formula, system, functional, remark, result
CH₂OH on Ru(0001) in the presence of preadsorbed EtCp (1.9 ligands/nm²), 1.59 nm² cell, RPBE//rev-vdW-DF2, the same calculation in rev-vdW-DF2 missed its lab check on clean surfaces, "formation energy (against CH4(g), H2O(g) and H2(g)) 2.06 eV"
AlH₂ on Mo(110), -, r2SCAN+rVV10//rev-vdW-DF2, "the same calculation in rev-vdW-DF2 missed its lab check; some starts fell apart, so it may be short-lived", formation energy (against Al(s) and H2(g)) -1.45 eV
an O vacancy holding one H in amorphous InGaZnO4 of low density (5.53 g/cm³), "mean over sites, Fermi level at the conduction band minimum, against ½O2 and ½H2", HISS, a learned potential made the glass; not checked against measurements, formation energy (charge +1) 3.63 eV
interstitial O₂ molecule in amorphous In-Ga-Zn oxide (In:Ga:Zn = 3:2:1), "at a site beside a void where it rests at charge 0 as a triplet O2 molecule, with O bonded to no metal, and O bonded to no metal, Fermi level at the conduction band minimum, against O2 gas", HISS, "a learned potential made the glass; not checked against measurements, and a related check on crystals missed; without dispersion; one site in one model", formation energy (charge 0) 0.37 eV; formation energy (charge -1) 0.15 eV
SiHCl₂ on Rh(211), -, r2SCAN+rVV10//rev-vdW-DF2, "the same calculation in rev-vdW-DF2 missed its lab check; some starts fell apart, so it may be short-lived; the slab's lower magnetic state isn't used", "formation energy (against HCl(g), SiH4(g) and H2(g)) -4.06 eV"
BCl₂ on Co(0001), -, r2SCAN+rVV10//rev-vdW-DF2, the same calculation in rev-vdW-DF2 missed its lab check, "formation energy (against HCl(g), BH3(g) and H2(g)) -2.78 eV"
CCF on Ir(111), -, optB88-vdW//rev-vdW-DF2, the same calculation in rev-vdW-DF2 missed its lab check, "formation energy (against CH4(g), HF(g) and H2(g)) 3.53 eV"
CH₃C(O)CC(CH₃)O adsorbate on Ru/Si-terminated RuSi(110) in the CsCl structure, -, optB88-vdW//rev-vdW-DF2, the same calculation in rev-vdW-DF2 missed its lab check, "formation energy (against CH4(g), H2O(g) and H2(g)) 4.35 eV"
Mo((CH3)3CN)2(HN(CH3)2)N adsorbed on Mo/N-terminated β-Mo2N(001), -, RPBE//rev-vdW-DF2, the same calculation in rev-vdW-DF2 missed its lab check; the program warned about an electronic state, "formation energy (against Mo(s), CH4(g), NH3(g) and H2(g)) 10.03 eV"
CH₃C(CH₃)NC(CH₃)NC(CH₂)CH₂ on Cu(111), -, RPBE//rev-vdW-DF2, the same calculation in rev-vdW-DF2 missed its lab check, "formation energy (against CH4(g), NH3(g) and H2(g)) 11.52 eV"
Ti(N(CH3)2)Cl2 adsorbed on Si/Ti-terminated C54-TiSi2(131) (axes a < b < c), -, RPBE//rev-vdW-DF2, the same calculation in rev-vdW-DF2 missed its lab check, "formation energy (against Ti(s), CH4(g), NH3(g), HCl(g) and H2(g)) -2.85 eV"
"O-site vacancy in amorphous quaternary In–Ga–Zn–O, In:Ga:Zn = 1:3:6", "mean over 3 sites with 4 Zn around the O site, Fermi level at the conduction band minimum, against ½O2", hybrid DFT (HSE06), "a learned potential made the glass; not checked against measurements; some of its traps are shallow in r2SCAN, and may ionise in a larger cell", formation energy (charge 0) 3.69 eV
F_O in amorphous In-Ga-Zn-O (In:Ga:Zn = 2:3:1), "at an O site originally bonded to Ga at 1.95 Å, Ga at 2.12 Å, In at 2.13 Å, In at 2.30 Å, Fermi level at the conduction band minimum, against ½F2 and ½O2", DFT (r2SCAN), a learned potential made the glass; not checked against measurements; one site in one model, formation energy (charge +1) -0.86 eV
CHC adsorbate on the CoSi(100) slab with mixed Co–Si termination and a pre-existing adlayer of 9.4 SiCl units per nm², 1.17 nm² cell, RPBE//rev-vdW-DF2, "the same calculation in rev-vdW-DF2 missed its lab check on clean surfaces; the layer rearranges into a higher form than its reference, and a lower one may exist", formation energy (against CH4(g) and H2(g)) 5.56 eV; change in adsorption energy from the clean surface (positive if weaker) 1.79 eV
dmap adsorbed on Al/Ni-terminated NiAl(110), dmap: 1-dimethylamino-2-propoxide, r2SCAN+rVV10//rev-vdW-DF2, the same calculation in rev-vdW-DF2 missed its lab check, "formation energy (against CH4(g), H2O(g), NH3(g) and H2(g)) 3.40 eV"
Sc(Me-amd)2 adsorbed on Al/Sc-terminated Al3Sc(111), "Me-amd: N,N'-dimethylacetamidinate", r2SCAN+rVV10//rev-vdW-DF2, the same calculation in rev-vdW-DF2 missed its lab check, "formation energy (against Sc(s), CH4(g), NH3(g) and H2(g)) 5.24 eV"
atomic C adsorbed on N-terminated ε-TaN(10-11), -, RPBE//rev-vdW-DF2, the same calculation in rev-vdW-DF2 missed its lab check, formation energy (against CH4(g) and H2(g)) 1.99 eV
SiH₃SiH* on Si-terminated IrSi(011) (setting with b < a < c), -, optB88-vdW//rev-vdW-DF2, "the same calculation in rev-vdW-DF2 missed its lab check; some starts fell apart, so it may be short-lived", formation energy (against SiH4(g) and H2(g)) -1.37 eV
N on O's site in amorphous In-Ga-Zn oxide (In:Ga:Zn = 1:2:1), "at an O site originally bonded to Ga at 1.82 Å, Ga at 1.90 Å, In at 2.20 Å, Fermi level at the conduction band minimum, against ½N2 and ½O2", DFT (r2SCAN), "a learned potential made the glass; not checked against measurements, and a related check on crystals missed; one site in one model", formation energy (charge +1) 5.53 eV; formation energy (charge -1) 3.87 eV
Ti(NH3)CpCl2 adsorbed on N/Ti-terminated TiN(100), -, optB88-vdW//rev-vdW-DF2, "the same calculation in rev-vdW-DF2 missed its lab check; some starts fell apart, so it may be short-lived", "formation energy (against Ti(s), CH4(g), HCl(g), NH3(g) and H2(g)) -0.35 eV"
oxygen vacancy in amorphous Ga₂O₃, "mean over sites, Fermi level at the conduction band minimum, against ½O2", HISS, a learned potential made the glass; not checked against measurements, formation energy (charge +2) 6.17 eV; formation energy (charge 0) 4.30 eV
CHCHCHCC adsorbed on Ni/Si-terminated NiSi(111), -, r2SCAN+rVV10//rev-vdW-DF2, the same calculation in rev-vdW-DF2 missed its lab check, formation energy (against CH4(g) and H2(g)) 6.62 eV
peroxide defect (q = +2) formed by hole self-trapping in amorphous In-Ga oxide with In:Ga = 3:1, "on atoms within a few Å of an O site at the top of the valence band, originally bonded to Ga at 1.90 Å, In at 2.13 Å, In at 2.18 Å, Fermi level at the conduction band minimum, against the perfect film", DD-PBE0, "a learned potential made the glass; not checked against measurements, and a related check on crystals missed; one site in one model; includes a lasting rearrangement of the glass", formation energy (charge +2) 2.88 eV
adsorbed CH₃C(CH)(CH₃)N on silicon-terminated MoSi₂(10-11) (hexagonal polymorph), -, RPBE//rev-vdW-DF2, the same calculation in rev-vdW-DF2 missed its lab check, "formation energy (against CH4(g), NH3(g) and H2(g)) 4.52 eV"